DFT results

crystal; symmetry; method; remark; result
In2Zr3; R-3m; r2SCAN; -; "crystal density 7.435 g/cc; mean NN distance 2.981 Å; unit-cell edge length a 5.009 Å; c lattice constant 15.52 Å; average distance from the Zr site to its first coordination shell 3.245 Å"
LaGeTe3; P-31m; r2SCAN+D3(BJ); -; "crystal density 5.347 g/cc; mean NN distance 2.694 Å; unit-cell edge length a 7.618 Å; c lattice constant 7.345 Å; Ge-site bond length averaged over the 4 nearest neighbours 2.554 Å"
PbTl2Br4; C2/m; HSE06; -; "crystal density 5.817 g/cc; mean NN distance 3.116 Å; unit-cell edge length a 14.97 Å; unit cell dimension b 4.398 Å; c lattice constant 9.420 Å; angle β between the conventional lattice vectors a and c 120.5 °"
GaBiS2; R-3m; r2SCAN; -; "crystal density 5.973 g/cc; mean NN distance 2.867 Å; unit-cell edge length a 4.071 Å; c lattice constant 19.92 Å; S-site bond length averaged over the 6 nearest neighbours 2.878 Å"
Sr3RuFe2Se9; P-3m1; PBEsol; doubtful; "crystal density 5.742 g/cc; mean NN distance 2.586 Å; unit-cell edge length a 6.842 Å; c lattice constant 8.461 Å; Se-site bond length averaged over the 2 nearest neighbours 2.435 Å"
CdCa2Ba; Cmcm; r2SCAN; -; "crystal density 3.308 g/cc; mean NN distance 3.374 Å; unit-cell edge length a 5.429 Å; unit cell dimension b 12.57 Å; c lattice constant 9.707 Å; Cd-site bond length averaged over the 6 nearest neighbours 3.387 Å"
CuTa6P2; P-62m; PBEsol; -; "crystal density 14.38 g/cc; mean NN distance 2.563 Å; unit-cell edge length a 6.790 Å; c lattice constant 3.502 Å; average distance from the Ta site to its first coordination shell 2.836 Å"
FeKSe3; R-3m; PBEsol; -; "crystal density 4.597 g/cc; mean NN distance 2.531 Å; unit-cell edge length a 6.332 Å; c lattice constant 20.71 Å; Se-site bond length averaged over the 2 nearest neighbours 2.343 Å"
InNa2H5; P4/mmm; PBEsol; -; "crystal density 2.386 g/cc; mean NN distance 2.110 Å; unit-cell edge length a 5.569 Å; c lattice constant 3.721 Å; Na-site bond length averaged over the 10 nearest neighbours 2.724 Å"
GaCd5Mn2; Pbam; r2SCAN; -; "crystal density 8.130 g/cc; mean NN distance 2.886 Å; unit-cell edge length a 6.020 Å; unit cell dimension b 12.08 Å; c lattice constant 4.166 Å; Cd-site bond length averaged over the 12 nearest neighbours 3.002 Å"
Ti4Si2SnPb; P2/m; r2SCAN; -; "crystal density 6.244 g/cc; mean NN distance 2.592 Å; unit-cell edge length a 6.076 Å; unit cell dimension b 3.511 Å; c lattice constant 7.432 Å; angle β between the conventional lattice vectors a and c 105.9 °"
Al6CuPtIr; P4mm; r2SCAN; -; "crystal density 6.703 g/cc; mean NN distance 2.533 Å; unit-cell edge length a 4.255 Å; c lattice constant 8.384 Å; Ir-site bond length averaged over the 10 nearest neighbours 2.595 Å"